compound, space group, measured, theory, ΔE_f [eV atom⁻¹]
CaTa2Al4, I4/mmm, -, r2SCAN, -0.3
KCu2NbSe4, Ama2, -, r2SCAN, -0.9
Ga2Al4O9, P-3c1, -, HSE06, -2.7
BaZnBi2, I4/mmm, -, r2SCAN+rVV10, -0.6
cubic double perovskite Ba2ZnUO6, -, -, r2SCAN+U, -3.0
Hf3Cu4Si4, Immm, -, r2SCAN, -0.5
CuCdAlS3, Cm, -, r2SCAN, -0.9
strontianite (SrCO3), Pnma, "formation enthalpy -291.9 kcal/mol (strontianite, 298 K)", HSE06, -2.4
Cr3Te4, C2/m, -, r2SCAN, -0.5
Sr2YAg5Se6, C2/m, -, r2SCAN, -1.1
NiGaAlO4, Imma, -, r2SCAN, -2.3
wadsleyite-type manganese(II) orthogermanate, -, -, r2SCAN, -1.9
Nb3Se2, I4/mmm, -, optB86b-vdW, -0.6
AgCuHgSiS4, Pc, -, r2SCAN, -0.5
Sc5GeTe4, I4/m, -, r2SCAN, -1.3
Ba2Ti2O5, P4/mmm, -, r2SCAN, -3.1